Computed values

With mBEEF, we obtain for As substituting for Si (site 2 of 5) in GeSi5 (space group P-6m2) (1 in 40) (remark: doubtful: the moment doesn't fit the electron count, so bands are partly filled on this k-mesh) a net spin magnetization integrated over the cell of 0.777 μ_B and a max. atomic spin moment m$_{s}$ of 0.035 μ_B.
With r2SCAN+D3(BJ), we obtain for a neutral indium-site vacancy (V$_{\mathrm{In}}$) (site 3 of 3) in a sheet of In$_{7}$GaSe$_{8}$ (32-atom cell) (remark: doubtful) a net spin magnetization integrated over the cell of 0.333 μ_B and a max. atomic spin moment m$_{s}$ of 0.049 μ_B.
Calculations on neutral antisite aluminum on the phosphorus sublattice (Al$_{\mathrm{P}}$) (site 1 of 3) in monoclinic Ga$_{6}$Al$_{2}$P$_{3}$As$_{5}$ (space group Pm) (32-atom cell) with revTPSS (remark: doubtful) yield a net spin magnetization integrated over the cell of 0.444 μ_B and a max. atomic spin moment m$_{s}$ of 0.041 μ_B.
Calculations on an iron atom occupying an aluminum lattice site (Fe$_{\mathrm{Al}}$) in tetragonal AgAlTe$_{2}$ (space group I$\bar{4}$2d) (25% Fe) with r2SCAN+rVV10 yield a net spin magnetization integrated over the cell of 5 μ_B and a max. atomic spin moment m$_{s}$ of 3.636 μ_B.
With PBEsol, we obtain for S substituting for Cl in BaVO3Cl (space group Pnma) (1 in 8) a net spin magnetization integrated over the cell of 1 μ_B.
With rVV10, we obtain for Ge substituting for P in H3Sn2PCO3Cl2 (space group P-1) (1 in 4) a net spin magnetization integrated over the cell of 1 μ_B and a max. atomic spin moment m$_{s}$ of 0.162 μ_B.
Calculations on a phosphorus atom occupying an oxygen lattice site (P$_{\mathrm{O}}$) (site 2 of 3) in monoclinic GeS$_{2}$O$_{8}$ (space group C2/m) (1 in 24) with r2SCAN+D3(BJ) yield a net spin magnetization integrated over the cell of 1 μ_B and a max. atomic spin moment m$_{s}$ of 0.328 μ_B.
Calculations on a platinum atom occupying a lithium lattice site (Pt$_{\mathrm{Li}}$) in ferroelectric LiNbO$_{3}$ (space group R3c) (1 in 14) with r2SCAN+rVV10 yield a net spin magnetization integrated over the cell of 1 μ_B and a max. atomic spin moment m$_{s}$ of 0.712 μ_B.
With r²SCAN, we obtain for a titanium atom occupying a vanadium lattice site (Ti$_{\mathrm{V}}$) in orthorhombic CuMnVO$_{4}$ (space group Cmcm) (1 in 4) (remark: not the ground state) a net spin magnetization integrated over the cell of 19 μ_B and a max. atomic spin moment m$_{s}$ of 4.415 μ_B.
With LDA, we obtain for I substituting for S (site 2 of 3) in ZrS3 (space group P21/m) (1 in 24) (remark: doubtful) a net spin magnetization integrated over the cell of 0.212 μ_B and a max. atomic spin moment m$_{s}$ of 0.048 μ_B.
Calculations on a bromine atom occupying a tellurium lattice site (Br$_{\mathrm{Te}}$) in orthorhombic Ag$_{3}$TaSe$_{2}$Te$_{2}$ (space group Cmm2) (1 in 8) with r²SCAN yield a net spin magnetization integrated over the cell of 1 μ_B and a max. atomic spin moment m$_{s}$ of 0.483 μ_B.
With BEEF-vdW, we obtain for an antimony atom occupying a tellurium lattice site (Sb$_{\mathrm{Te}}$) (site 3 of 6) in trigonal Mg$_{2}$BeCd$_{3}$Te$_{6}$ (space group P3m1) (4.17% Sb) (remark: doubtful: the moment doesn't fit the electron count, so bands are partly filled on this k-mesh) a net spin magnetization integrated over the cell of 0.778 μ_B and a max. atomic spin moment m$_{s}$ of 0.185 μ_B.